DFT results

| Compound | System | Functional | Remark | Result |
|---|---|---|---|---|
| the reaction CH3C(O)O* + O* → CH2C(O)O* + OH* on Rh(111) | - | optB88-vdW//rev-vdW-DF2 | the same calculation in rev-vdW-DF2 missed its lab check | activation barrier from the separately adsorbed reactants 1.81 eV |
| gaseous BCl(NH3) | name: amminechloroboron | CCSD(T)//ωB97X-D3(BJ) | not checked against measurements | vertical ionization energy 7.30 eV; adiabatic ionization energy 6.67 eV |
| F-adsorbed Cu(111) (θ = 9.1 F/nm², initially adsorbate-free surface) | removal of one surface atom as CuF2(g), surface area of 0.66 nm² per cell | rev-vdW-DF2//r²SCAN+rVV10 | not checked against measurements; an upper bound | removal energy (at the easiest site found, with any ligands taken from the surface) 3.13 eV |
| GaN | point defect Rh_Ga, ground-state structure at each charge state q | DD-r²SCAN | not checked against measurements | lowest principal value of the elastic dipole (positive if it expands the crystal) (charge -1, Fermi level at the valence band top) 7.5 eV; middle principal value of the elastic dipole (positive if it expands the crystal) (charge -1, Fermi level at the valence band top) 7.5 eV; highest principal value of the elastic dipole (positive if it expands the crystal) (charge -1, Fermi level at the valence band top) 10.6 eV |
| amorphous In-Ga-Zn oxide (In:Ga:Zn = 4:2:3) | Ga atom (bonded to 4 O; 2.86 Å from the defect) at interstitial H (charge -1; as H on metal; nearest metals In at 1.9 Å, In at 1.9 Å, Ga at 2.8 Å, Ga at 2.9 Å and In at 3.2 Å) | LAK on r²SCAN geometries | such values missed their lab check; a learned potential made the glass; usually not the lowest form at this charge | quadrupole coupling C_Q of ⁷¹Ga -16.4 MHz |
| yttrium-doped Hf₀.₅Zr₀.₅O₂ in the polar Pca2_1 phase, Y on 6.25% of cation sites with compensating V_O on 1.56% of O sites | (111) film, +2% biaxial strain, one Hf₁₅Zr₁₅Y₂O₆₃ SQS, lowest-barrier unconstrained switching path found, 32 f.u. | HSE06 on r²SCAN+rVV10 geometries | not checked against measurements | switching barrier 19.6 meV per formula unit |
| isolated Na⁰–Y⁰ atom pair | lowest electronic state found, relative to the separated-atom limit | scalar-relativistic MP2 | not checked against measurements | interaction energy (0.3 Å apart) 3339.2 eV; interaction energy (0.35 Å apart) 2277.3 eV; interaction energy (0.4 Å apart) 1619.0 eV; interaction energy (0.45 Å apart) 1192.3 eV; interaction energy (0.5 Å apart) 897.4 eV; interaction energy (0.6 Å apart) 513.0 eV |
| one Co atom on free-standing monolayer 1H-WSe2 with one Se vacancy in the upper face | - | r²SCAN+rVV10 | this method missed its lab check | binding energy (at its deepest site, against the free atom, positive if bound) 3.83 eV; energy relative to the free atom (at the transition state for passing through) -0.98 eV; energy relative to bulk Co (at its deepest site) 1.07 eV; energy relative to bulk Co (at the transition state for passing through) 3.91 eV; energy relative to an adatom on the pristine sheet (at its deepest site) -2.11 eV; energy relative to an adatom on the pristine sheet (at the transition state for passing through) 0.73 eV |
| CH₃-terminated amorphous SiO₂ (4.1 Si-CH₃ nm⁻²) | C atom (in C5H2F6O2; bonded to H and 2 C) of reacted hexafluoroacetylacetone (enol) (turned into C6H5F6O2 (with CH3 from the slab, on Si)), adsorption density 0.69 nm⁻² | HSE06 ΔSCF on r²SCAN+rVV10 geometries | not checked against measurements; one small patch, and a learned potential made the glass; other products may be lower | core-level C 1s binding-energy shift (relative to C bonded to H and 2 C in gaseous Hhfac) -1.85 eV |
| O adatom on clean Ta(110) | 0.81/nm² coverage | RPA@PBEsol//r²SCAN+rVV10 | not checked against measurements | adsorption energy (negative if bound) -7.45 eV |
| 3-atom Cu cluster on bare bixbyite In2O3(111) | prior to any reaction with the substrate | r²SCAN+rVV10 | this method missed its lab check | energy of the heaped or upright form less the flat-lying form 0.28 eV |
| *CHCH₂CH₂C → *CCH₂CH₂C + *H over Ir(211) | - | optB88-vdW//rev-vdW-DF2 | not checked against measurements | reaction energy (each species adsorbed separately) -0.43 eV |